First-principles data

| formula | space group | case | functional | remark | enthalpy of formation [eV atom⁻¹] |
|---|---|---|---|---|---|
| Cl6PbSn | Pmma, orthorhombic | - | MACE-MPA-0 (machine-learned potential) | doubtful: it includes the strain energy of another functional's geometry | -0.90 |
| FeMnPt6 | P4/mmm, tetragonal | - | r2SCAN meta-GGA | doubtful: it includes the strain energy of another functional's geometry | -0.42 |
| Cu2In3Sn | Amm2, orthorhombic | - | DFT (PBEsol) | - | 0.06 |
| K2CuBiF6 | P4/mmm | - | PET-MAD-S 1.6 (machine-learned potential) | - | -2.39 |
| C3Nb2Ta | C2/m, monoclinic | C2/m-type order, 39% pairs of dissimilar atoms | DFT (PBEsol) | - | -0.55 |
| C2La6SnZn | P4/mmm, tetragonal | - | DFT (PBEsol) | - | -0.27 |
| CuO4Sn2Zn | P4/nmm, tetragonal | - | SevenNet-l3i5 (machine-learned potential) | doubtful: it includes the strain energy of another functional's geometry | -1.01 |
| C2SiTi | R3m, rhombohedral | - | PET-OMat-S (machine-learned potential) | - | -0.07 |